H-terminated Ge(111) with one H per top-layer Ge atom, etch step (*Ge)SiBr3 + Br(g) → *Ge• + SiBr4(g) (Br• breaking the last Si-Ge back bond, from the Si side), lateral cell area of 1.25 nm² by RPBE//r2SCAN+rVV10 (remark: not checked against measurements; its electronic state is in doubt) -> E_des of the gaseous product -0.22 eV
α-cristobalite SiO2(101) surface with 4.9 single silanols/nm², etch step (*O)2SiCl2 + HCl(g) + H2O(g) → (*O)SiCl3 + *OH + H2O(g) (HCl breaking the Si-O back bond, with H2O as the proton's relay; once the site has reacted with 1 HCl), periodic slab with a lateral area of 1.63 nm² by RPBE//r2SCAN+rVV10 (remark: not checked against measurements; a better way to the gas may need less) -> desorption energy of the gas-phase product 0.26 eV